{"compound": "BaPo", "space_group": "Fm-3m, no. 225", "method": "r2SCAN+rVV10", "vibrational free energy F_vib at T = 50 K [meV/atom]": 11, "vibrational free energy F_vib at T = 100 K [meV/atom]": 0.0, "vibrational free energy F_vib at T = 200 K [meV/atom]": -38, "vibrational free energy F_vib at T = 298 K [meV/atom]": -88, "vibrational free energy F_vib at T = 600 K [meV/atom]": -287, "vibrational free energy F_vib at T = 1000 K [meV/atom]": -610}
{"compound": "ZnO", "space_group": "P3m1", "method": "r²SCAN", "remark": "signs depend on the cell's orientation", "electronic contribution to the Pockels coefficient r33 [pm/V]": 4.82, "electronic contribution to the Pockels coefficient r13 [pm/V]": -2.08, "electronic contribution to the Pockels coefficient r51 [pm/V]": -2.06, "electronic contribution to the Pockels coefficient r22 [pm/V]": 0.00}
{"compound": "Sr2CuF8", "space_group": "C2/m, no. 12", "method": "r²SCAN", "remark": "has imaginary modes; may be too low, without LO-TO splitting", "ω_max [cm^-1]": 670}
{"compound": "BiPdSe", "space_group": "P213", "method": "r²SCAN", "unscreened plasma frequency [eV]": 2.9, "root-mean-square Fermi velocity [×10⁶ m/s]": 0.38, "N(E_F) for both spins [per eV per atom]": 0.49, "λ_ep": 0.40, "transport electron-phonon coupling constant": 0.40, "energy below which phonons contribute 50% of the transport coupling constant λ_tr [meV]": 13}
{"compound": "Sr2Ti7O16", "space_group": "R-3, no. 148", "system": "at 300 K", "method": "r²SCAN", "cubic anharmonicity of the forces at classical thermal amplitudes as a percentage of the harmonic term": 13, "four-phonon percentage of the total scattering rate of heat-carrying phonons": 14, "coherence contribution to lattice thermal conductivity in percent": 51}
{"compound": "Li(O2)4", "space_group": "R-3m, no. 166", "method": "r2SCAN+rVV10", "mean on-site force constant Φ_ii of Li [N/m]": 42, "mean on-site force constant Φ_ii of O [N/m]": 341}
{"compound": "Mg6GeO8", "space_group": "Fm-3m, no. 225", "method": "r²SCAN", "E_g (r2SCAN, 300 K) [eV]": 4.34}
{"compound": "SrGa2(P2O7)2", "space_group": "P-1", "method": "r²SCAN", "specific heat capacity at constant volume c_V (T = 298 K) [kJ/(kg K)]": 0.582}
{"compound": "Ba4OBr6", "space_group": "P63mc, no. 186", "method": "r²SCAN", "refractive index n_⊥ for polarisation normal to c": 1.818, "refractive index n_c (E ∥ c)": 1.825}
{"compound": "MnInGaF6", "space_group": "P312, no. 149", "method": "r2SCAN+U", "root-mean-square displacement of manganese along the c axis at 298 K [angstrom]": 0.182, "r.m.s. amplitude of thermal vibration of Mn transverse to the c-axis at T = 298 K [angstrom]": 0.124, "root-mean-square displacement of indium along the c axis at 298 K [angstrom]": 0.190, "r.m.s. amplitude of thermal vibration of In transverse to the c-axis at T = 298 K [angstrom]": 0.186, "root-mean-square displacement of gallium along the c axis at 298 K [angstrom]": 0.165, "r.m.s. amplitude of thermal vibration of Ga transverse to the c-axis at T = 298 K [angstrom]": 0.121}
{"compound": "YCuO3", "space_group": "Pnma, no. 62", "method": "r²SCAN", "rms displacement of Y along the a axis at 298 K [angstrom]": 0.067, "RMS atomic displacement (Y, b axis, 298 K) [angstrom]": 0.064, "root-mean-square displacement of yttrium along the c axis at 298 K [angstrom]": 0.070, "rms displacement of Cu along the a axis at 298 K [angstrom]": 0.077, "RMS atomic displacement (Cu, b axis, 298 K) [angstrom]": 0.059, "root-mean-square displacement of copper along the c axis at 298 K [angstrom]": 0.063}
{"compound": "Ga2GeSe", "space_group": "I-42d, no. 122", "system": "holes", "method": "r2SCAN + spin-orbit coupling", "remark": "The undoped crystal's own electrons and holes change the coefficient by 10 μV/K or more up to 10¹⁸ per cm³ at 900 K, and the second set's often at heavier doping and lower temperature too. Those values hang on the gap, and on giving electrons and holes the same relaxation time. r2SCAN usually makes a gap too narrow. HSE06 gives these bands a gap of 1.14 eV", "thermoelectric power (TEP) at 600 K with doping of 1e+18 per cubic centimetre [μV K⁻¹]": 636, "thermoelectric power (TEP) at 600 K with doping of 1e+19 per cubic centimetre [μV K⁻¹]": 440, "thermoelectric power (TEP) at 600 K with doping of 1e+20 per cubic centimetre [μV K⁻¹]": 254, "thermoelectric power (TEP) at 600 K with doping of 1e+21 per cubic centimetre [μV K⁻¹]": 106}